Ca3Ga (Fm-3m)
functional: DFT (LDA)
formation energy: -0.16 eV/atom